Simulation summary

r2SCAN ΔSCF on r2SCAN+rVV10 geometries predicts that an O atom (in C7H5CoO2; bonded to C; accepting an H bond from O) of reacted CoCp(CO)2 (inserted into a surface Si-O bond) on dried amorphous SiO2 surface with strained, exposed Si and a free OH density of 1.4 nm⁻² (coverage 0.69 × 10¹⁴ cm⁻²) (remark: its lab check passed, but had no case like this; one small patch, and a learned potential made the glass; the surface is metastable, as it has a lower form; other products may be lower) has a binding energy E_b of the oxygen 1s level with respect to the vacuum level of the surface without adsorbates (calibrated to one measured line) of 539.56 eV, an O 1s relative binding energy (substrate line set to zero) of 1.39 eV, an initial-state component of the O 1s binding energy shift with respect to the substrate line of 2.09 eV and a final-state term of ΔE_B(O 1s) relative to the substrate peak of -0.70 eV.